Simulation summary

amorphous 3:2:1 indium-gallium-zinc oxide, O atom (bonded to 2 In and 1 Ga at 1.80 to 2.16 Å), defect-free, quenched sample 6 | r²SCAN with semicore states (remark: such values missed their lab check; a learned potential made the glass) | ¹⁷O QCC (C_Q): 5.13 MHz